DFT results

compound & space group & method & colour CIELAB (L*) & colour CIELAB (a*) & colour CIELAB (b*) & colour CIELAB (C*) \\
\hline
La4BiAs3 & Pmmm, orthorhombic & r2SCAN+rVV10 & 64 & 2 & -4 & 4 \\
MnNiPdAl & I-4m2 & DFT (r2SCAN) & 75 & 1 & 5 & 5 \\
InZrS2 & R3m, rhombohedral & DFT (r2SCAN) & 58 & -9 & -20 & 22 \\
RhPdCu6 & P4/mmm, tetragonal & DFT (r2SCAN) & 82 & 1 & 4 & 4 \\
NpSi3 & Pm-3m, cubic & DFT (r2SCAN) & 86 & 0.00 & 9 & 9 \\
YScPdAg & P4mm, tetragonal & DFT (r2SCAN) & 73 & 3 & 20 & 20 \\
Ag2GaSn & P21/m & DFT (r2SCAN) & 89 & 1 & 2 & 2 \\
NbCoIrZn & F-43m & DFT (r2SCAN) & 77 & 2 & -5 & 5 \\
ScMg8Pd6 & R-3, rhombohedral & DFT (r2SCAN) & 84 & 4 & 11 & 12 \\
Nb3As2 & P4/m & DFT (r2SCAN) & 77 & 0.00 & 4 & 4 \\
Pd3BiP & Pnma, orthorhombic & DFT (r2SCAN) & 80 & 2 & 3 & 4 \\
CaMg2Au2Zn2 & R-3m, rhombohedral & DFT (r2SCAN) & 89 & -4 & 21 & 21 \\